Computed values

Calculations on the B–Au complex (B_Si–Au_Si) in diamond cubic elemental silicon (charge 0, spin 1, about C1 symmetry, nucleus: Si with 4 Si at 2.35 to 2.39 Å, 3.6 Å from the atom with the most spin, mean of 2 alike) with PBEsol on HSE06 geometries (remark: the ground state is unsure; the isotropic part lacks core polarization) yield an isotropic ²⁹Si hyperfine coupling a of -19.4 MHz and an axial ²⁹Si hyperfine coupling b (A∥ = a + 2b) of -2.86 MHz.